{"formula": "NbSbO5", "sg": "Cc", "case": "temperature: 300, mass of: Sb, mass: 92.9", "xc": "Boltzmann equation in PET-MAD, on a structure that the potential relaxed and DFT didn't, with Sb's mass set to 92.9", "MLIP-BTE ⟨κl⟩ at room temperature with one element assigned a different mass [W/m-K]": 12.08, "largest eigenvalue of the κl tensor at room temperature (Peierls–Boltzmann equation, machine-learned force field, mass of one species rescaled) [W/m-K]": 15.24, "lowest directional κL at room temperature from the phonon Boltzmann transport equation using a machine-learning interatomic potential, with one element's mass modified [W/m-K]": 8.47, "MLIP-BTE phonon thermal conductivity anisotropy factor (highest/lowest direction) at room temperature with one element's atomic mass modified": 1.80, "average κL at room temperature without isotope scattering (MLIP, BTE, one element's mass altered) [W/m-K]": 12.10, "average phonon linewidth-to-frequency ratio at room temperature from the Boltzmann transport equation using a machine-learned potential with the mass of one element altered [%]": 1.40}
{"formula": "niobium oxide diiodide", "sg": "C2", "xc": "r²SCAN+D4", "magnetic moment per atom [μB per atom]": 0.00}
{"formula": "DyPaNi2B8", "sg": "Pmc21", "xc": "r²SCAN", "ΔEf [eV/atom]": -0.56}
{"formula": "YBiTe", "sg": "P4/nmm", "case": "spin-orbit: if heavy", "xc": "the Boltzmann equation for a metal (on r²SCAN's electron-phonon coupling, with PBEsol's spin-orbit correction)", "phonon-limited electrical resistivity at room temperature [μΩ cm]": 42.69, "phonon-limited resistivity at room temperature along the most conductive direction (r2SCAN, with any spin-orbit correction) [μΩ cm]": 29.11, "resistivity anisotropy ρ_max/ρ_min (r2SCAN, with any spin-orbit correction)": 21.74, "electronic mean free path ℓ at room temperature from r²SCAN, with any spin–orbit coupling correction included [nm]": 15.3, "τ_Drude (300 K, r2SCAN, SOC-corrected where applicable) [fs]": 17.0, "r2SCAN square-wire resistivity ρ (w = 8 nm, T = 300 K, any SOC correction included) [μΩ cm]": 95.6}
{"formula": "Pt2GeTe", "sg": "Pmc21", "xc": "r²SCAN+rVV10", "cell volume per atom [Å³/atom]": 19.8}
{"formula": "Li2BaY2Sc2Te6", "sg": "R-3m", "xc": "r²SCAN", "magnetic moment per atom [μB per atom]": 0.00}
{"formula": "ordered Hf0.5Ti0.5Nb2(110) surface", "sg": "P4/mmm", "xc": "r²SCAN", "surface formation energy [J m-2]": 2.02}
{"formula": "PbLa4Si3O13", "sg": "P63", "xc": "HSE", "calculated smallest direct gap [eV]": 5.97}